{"formula": "Sn2AsTe", "sg": "P-3m1", "case": "Cl substituting for Te (site 2 of 2), 1 in 9", "xc": "N12", "remark": "doubtful: it includes the strain energy of another functional's geometry", "substitution energy [eV]": -0.91}
{"formula": "rhombohedral CoAuSn₄", "sg": "R3̄m", "case": "(112̄0) surface plane, 13.4 Å thick film", "xc": "N12", "electron work function [eV]": 4.00}
{"formula": "rhombohedral Sb₁₀Se₃", "sg": "R3̄m", "case": "neutral antimony-site vacancy (site 3 of 5), cell size N_atoms = 52", "xc": "r2SCAN+D3(BJ)", "average displacement of first-nearest-neighbor atoms away from the defect site [Å]": -0.165, "maximum displacement of a host atom from its unrelaxed position [Å]": 0.538}
{"formula": "Zr3Mn3Ge2Si", "sg": "P-62m", "case": "(10-10) surface, 17.0 Å film", "xc": "HSEsol", "electronic density of states near the Fermi level (within about 0.2 eV) [states/eV per atom]": 0.274, "electron spin polarization in an energy window around E_F [%]": -6.94, "maximum spin magnetic moment on a single atom [μB]": 3.780}
{"formula": "cubic YScAgIn", "sg": "F4̄3m", "case": "neutral indium antisite on the silver site, cell size N_atoms = 32", "xc": "r2SCAN+SOC", "electronic density of states near the Fermi level (within about 0.4 eV) [states/eV per atom]": 0.729}
{"formula": "monoclinic In₂Al₃P₄Sb", "sg": "Cm", "case": "neutral aluminum antisite on the phosphorus site (next to 1 Al and 3 In), cell size N_atoms = 30", "xc": "hybrid DFT (HSE06)", "remark": "doubtful: the moment doesn't fit the electron count, so bands are partly filled on this k-mesh", "calculated widest band gap in the vicinity of the Fermi level [eV]": 0.694, "calculated energy of the lowest unoccupied state relative to the highest occupied state [eV]": 0.000, "net magnetic moment of the simulation cell (spin only) [μB]": 1, "maximum spin magnetic moment on a single atom [μB]": 0.168}
{"formula": "TaFe", "sg": "Pm-3m", "case": "V substituting for Ta, 1 in 16", "xc": "DFT (r2SCAN)", "remark": "doubtful", "electronic density of states near the Fermi level (within about 0.4 eV) [states/eV per atom]": 0.705, "electron spin polarization in an energy window around E_F [%]": 47.40, "net magnetic moment of the simulation cell (spin only) [μB]": 15.88, "maximum spin magnetic moment on a single atom [μB]": 1.702}
{"formula": "monoclinic TiGeTe₆", "sg": "C2/m", "xc": "HSEsol+SOC", "calculated band gap [eV]": 0.46}
{"formula": "tetragonal CrAl", "sg": "P4/nmm", "case": "neutral interstitial hydrogen, cell size N_atoms = 32", "xc": "HSE12s", "electronic density of states near the Fermi level (within about 0.4 eV) [states/eV per atom]": 0.334}
{"formula": "tetragonal LaCr₂P₂", "sg": "I4/mmm", "xc": "DFT (PBEsol)", "electronic density of states near the Fermi level (within about 0.4 eV) [states/eV per atom]": 0.947, "electron spin polarization in an energy window around E_F [%]": 22.99, "maximum spin magnetic moment on a single atom [μB]": 0.709}
{"formula": "tetragonal Rb₂SeBr₄", "sg": "I4/mmm", "case": "sulfur replacing bromine, 1/16 substitution", "xc": "hybrid DFT (HSE06)", "substitution energy [eV]": 1.28}
{"formula": "Rb3Na2AuSb2", "sg": "R-3m", "xc": "r2SCAN+D4", "average volume per atom [Å³ per atom]": 34.0}